Computed values

| Compound | Space group | Theory | E$_{form}$ [eV per atom] |
|---|---|---|---|
| Heusler Co$_2$ZnGe | - | r2SCAN | 0.0 |
| Hf$_2$NiP | P2$_1$/m, no. 11 | r2SCAN | -1.0 |
| ordered CdTe$_{0.875}$S$_{0.125}$ | F$\bar{4}$3m, no. 216 | r²SCAN+rVV10 | -0.5 |
| Sc$_2$MoO$_6$ | P4$_2$/mnm, no. 136 | r2SCAN | -3.1 |
| Ba$_5$P$_4$ | Cmce, no. 64 | r2SCAN | -1.3 |
| Na$_2$Mn$_2$S$_3$ | C2/c, no. 15 | r2SCAN | -1.2 |
| V$_2$SiO$_5$ | P$\bar{1}$, no. 2 | HSE06 | -2.8 |
| Sc$_2$TiRh$_5$B$_2$ | P4/mbm, no. 127 | r2SCAN | -0.9 |
| BaLa$_2$PtO$_5$ | P4/mbm, no. 127 | r2SCAN | -2.9 |
| YAgHg$_2$F$_8$ | I$\bar{4}$m2, no. 119 | r2SCAN | -2.5 |
| KNa2PS4 | I-42m | r2SCAN | -1.1 |
| Ca2Rh5B4 | Fmmm | r2SCAN | -0.7 |